First-principles data

[PET-OMat-S (machine-learned potential)] AlMgSi2Y (space group P3m1): lowest optical phonon at the zone centre (negative if imaginary) = 148.7 cm⁻¹
[PET-OMat-S (machine-learned potential)] CaMgRb2Sb2 (space group P-4m2): lowest optical phonon at the zone centre (negative if imaginary) = 58.26 cm⁻¹